{"compound": "amorphous phase of InGaZnO4 (3 K/ps quench)", "system": "Ga atom (bonded to 5 O at 1.86 to 2.06 Å), defect-free, quenched sample 7", "method": "HSE06 on r2SCAN geometries", "remark": "such values missed their lab check; a learned potential made the glass", "gallium-71 quadrupolar coupling C_Q [MHz]": -10.9}